{"compound": "amorphous Si0.63Ba0.2B0.17O1.72", "method": "DFT-r2SCAN", "remark": "a learned potential made the glass", "static k value": 6.517}
{"compound": "amorphous Al0.67Hf0.17Mg0.16O1.51", "method": "DFT-r2SCAN", "remark": "a learned potential made the glass", "static k value": 10.913}
{"compound": "amorphous silicon aluminum oxynitride (Si0.63Al0.37O1.105N0.473)", "method": "DFT-r2SCAN", "remark": "a learned potential made the glass", "static k value": 6.707}
{"compound": "amorphous Ta0.5Zr0.3Te0.2O2.25", "method": "DFT-r2SCAN", "remark": "a learned potential made the glass", "static k value": 19.702}
{"compound": "Si₀.₆₆Al₀.₂₂La₀.₁₂Ox glass", "method": "DFT-r2SCAN", "remark": "a learned potential made the glass", "static k value": 7.102}
{"compound": "amorphous Ge0.37Te0.34Se0.29", "method": "DFT-r2SCAN", "remark": "a learned potential made the glass", "static k value": 17.569}
{"compound": "Al₀.₆₈P₀.₂₆Si₀.₀₆Ox glass", "method": "DFT-r2SCAN", "remark": "a learned potential made the glass", "static k value": 6.265}
{"compound": "amorphous Al0.67La0.26Si0.07O1.53", "method": "DFT-r2SCAN", "remark": "a learned potential made the glass", "static k value": 11.425}
{"compound": "amorphous Sn42Ga35Zn23 oxide", "method": "DFT-r2SCAN", "remark": "a learned potential made the glass", "static k value": 13.381}
{"compound": "amorphous B49Ge39Si12 oxide", "method": "DFT-r2SCAN", "remark": "a learned potential made the glass", "static k value": 4.488}
{"compound": "tantalum zirconium hafnium oxide glass (Ta0.71Zr0.17Hf0.12O2.355)", "method": "DFT-r2SCAN", "remark": "a learned potential made the glass", "static k value": 19.665}
{"compound": "amorphous Al0.4Hf0.37Si0.23O1.8", "method": "DFT-r2SCAN", "remark": "a learned potential made the glass", "static k value": 10.557}
{"compound": "amorphous B0.55Si0.24Y0.21O1.62", "method": "DFT-r2SCAN", "remark": "a learned potential made the glass", "static k value": 6.918}
{"compound": "amorphous InWOx (In:W = 85:15)", "method": "DFT-r2SCAN", "remark": "a learned potential made the glass", "static k value": 17.772}
{"compound": "amorphous Ti0.74Nb0.21Ge0.05O2.1", "method": "DFT-r2SCAN", "remark": "a learned potential made the glass", "static k value": 25.263}
{"compound": "amorphous Se0.85Si0.15", "method": "DFT-r2SCAN", "remark": "a learned potential made the glass", "static k value": 6.861}